Computed values

RPBE gives O2 adsorbed on the clean Cu(110) surface (undissociated, 0.93 molecules/nm²) (remark: at best metastable, as a reacted form is lower in r2SCAN+rVV10) a shortest O_ads–Cu_surf bond distance of 2.01 Å.